We ran PBE0-D3(BJ)//ωB97X-D3(BJ) on the gas-phase ion-pair formation e⁻ + GeH2Me2 → GeH2Me⁺ + CH3⁻ + e⁻ (remark: not checked against measurements) and found that its thermochemical threshold energy at 0 K is 10.67 eV.

We ran r2SCAN+rVV10 on an isolated TiO2(001) slab of 10 cation planes built from the α-PbO2-like Pbcn phase (pristine surface, indexed using lattice parameters 4.5, 5.5 and 4.9 Å) (remark: not checked against measurements) and found that its mean bond length of O bound to 2 cations (at the surface) is 1.84 Å, its mean Bader charge of O bound to 2 cations (at the surface) is -1.09 e, its mean bond length of O bound to 3 cations (at the surface) is 2.02 Å and its mean Bader charge of O bound to 3 cations (at the surface) is -1.22 e.

When the gas-phase reaction Ga(dmap) + H2O → Ga(OH) + Hdmap (dmap: 1-dimethylamino-2-propoxo) is calculated with r2SCAN-D4//PBE0-D3(BJ) (remark: not checked against measurements), the reaction enthalpy at 298 K is 34.9 kJ/mol.

When the decomposition of adsorbed cyclic CH(SiCl3)CHCHCHCH to adsorbed cyclopentadienyl and adsorbed SiCl3 on the silicon-terminated (011) surface of IrSi (axes ordered b < a < c) is calculated with harmonic transition-state theory on r2SCAN+rVV10//rev-vdW-DF2 (remark: the same calculation in rev-vdW-DF2 missed its lab check on barriers), the log10 of the forward rate constant in s⁻¹ (200 °C) is -6.2, the log10 of the forward rate constant in s⁻¹ (300 °C) is -2.5, the log10 of the forward rate constant in s⁻¹ (400 °C) is 0.1, the log10 of the backward rate constant in s⁻¹ (300 °C, per site at unit coverages) is -9.6 and the log10 of the reaction probability per collision from the gas (300 °C) is -3.0.

When a free-standing (100) film of 6 cation layers cut from θ (C2/m) Al2O3 (indexed on a 11.8 × 2.9 × 5.6 Å cell, 2×1 cell, with 2 × (O replaced by NH) on each face per 33 Å² cell) is calculated with LDA on r2SCAN+rVV10 geometries (remark: not checked against measurements; sensitive to the arrangement of H), the magnitude of the difference between its faces' vacuum levels is 0.00 eV.

When the gas-phase reaction Sn(OiPr)2 → SnH(OiPr) + Me2CO is calculated with PBE0-D3(BJ), the magnitude of the transition state's imaginary frequency is 483 cm-1, the C-H distance in the transition state (breaking bond) is 1.832 Å, the Sn-O distance in the transition state (breaking bond) is 2.241 Å and the Sn-H distance in the transition state (forming bond) is 1.854 Å.

We ran DD-RSH-CAM on the Ar interstitial in monoclinic Ga2O3 (remark: the carriers may be the host's own; a lower state may be missing; this method missed its lab check) and found that its lowest stable charge is 0.00 e.

We ran rev-vdW-DF2 on CH3NHCH2* on W(110) and found that its net Bader charge on the adsorbate is -0.43 e, its work function change on adsorption (one adsorbate per 1.14 nm²) is -0.86 eV and its highest harmonic wavenumber of the adsorbate is 3324 cm-1.

When the reaction CH3CH2CH3* → CH3CH2CH2* + H* on Al/Ni-terminated NiAl(110) is calculated with r2SCAN+rVV10//rev-vdW-DF2 (remark: the same calculation in rev-vdW-DF2 missed its lab check), the activation barrier from the adsorbed reactant is 1.29 eV and the energy of the transition state relative to the gas-phase reactant is 0.99 eV.

When aqueous-phase silicon–oxygen bond cleavage by H3PO4 in hydrogen silsesquioxane modeled as the SiH(OSiH3)2–OSiH3 cluster (3 additional explicit water molecules, 1 M etchant, associative mechanism) is calculated with ωB97M-V/C-PCM//B3LYP-D4 (remark: this method missed its lab check), the Gibbs energy barrier at 25 °C (largest rise from the reactants or any minimum reached first) is 80.1 kJ/mol and the log10 of the Eyring rate per bond in s⁻¹ (25 °C, 1 mol/L of etchant) is -1.2.

When the dissociation of adsorbed Mo(OH)Cl4 into adsorbed MoCl4 and OH on the Si-terminated (112) surface of tetragonal MoSi2 is calculated with harmonic transition-state theory on r2SCAN+rVV10//rev-vdW-DF2 (remark: the same calculation in rev-vdW-DF2 missed its lab check on barriers; no saddle was found on the path; further bonds break past the saddle), the log10 of the backward rate constant in s⁻¹ (300 °C, per site at unit coverages) is 8.9.

When thermal ALD of CoSi2 on Si-terminated CoSi2(111) from Co(acac)2, then Si3H8 (doses: 10 Pa for 2 s then 100 Pa for 10 s, with 5 s purges, acac: acetylacetonate) is calculated with a mean-field microkinetic model on r2SCAN+rVV10//rev-vdW-DF2 (worse than guessing on published processes) (remark: this model missed its lab check; growth from the precursor alone may be false; the model has no sink for the precursor's carbon, so any that stays limits growth; the precursor may be bound too weakly, as this method favours another spin; saturation is unsure, as dense layers rebuild the surface; no growth of CoSi2, with solid SiO2 favoured; that may be false, as this functional puts deposition too far uphill), the net Co growth per cycle (100 °C) is 0.00 atoms/nm², the net Si growth per cycle (100 °C) is 0.00 atoms/nm², the net Co growth per cycle (400 °C) is 0.00 atoms/nm² and the net Si growth per cycle (400 °C) is 0.00 atoms/nm².

We ran PBEsol ΔSCF on r2SCAN+rVV10 geometries on a Zr atom (bonded to 4 N) of gaseous tetrakis(diethylamido)zirconium (Zr(NEt2)4) (in the isolated-molecule limit) (remark: its lab check passed, but lacked some of these elements; its calibration, in a metal, may not carry over; less sure for a transition metal in a compound) and found that its core-level Zr 3d5/2 binding energy (from the vacuum level, calibrated to one measured line) is 184.82 eV.

We ran DFT-PBEsol on the Ru adatom on Si-terminated CsCl-type RuSi(210) (ideal cut, lowest-energy termination) (remark: the same calculation in r2SCAN missed its lab check on pure metals' adatoms; uses lower magnetic states in which it wasn't relaxed; this ideal face wouldn't be stable in equilibrium) and found that its migration barrier (along [001]) is 1.34 eV and its activation energy of diffusion, formation plus migration (along [001], stoichiometric crystal at 300 °C) is 2.39 eV.

We ran HISS on O vacancy decorated with 2 H atoms near the amorphous Al2O3/amorphous InGa3Zn2O8 interface (0.4 Å into the a-Al2O3 from interface 2) (remark: one site in one model; a metastable level in HSE06; includes a wider rearrangement of the stack; the same calculation in HSE06 missed its lab check) and found that its transition level above valence band of amorphous InGa3Zn2O8 (+1/0) is 1.54 eV.

We ran rev-vdW-DF2 on SiI3N(C(CH3)(NCH3))(CH3) on the NiSi(111) surface terminated by both Ni and Si (remark: this method missed its lab check on binding energies; a lower, chelated state may have been missed; some starts fell apart, so it may be short-lived) and found that its harmonic free energy of adsorption at 10 Pa (200 °C) is 0.45 eV, its harmonic free energy of adsorption at 10 Pa (300 °C) is 0.80 eV and its harmonic free energy of adsorption at 10 Pa (400 °C) is 1.14 eV.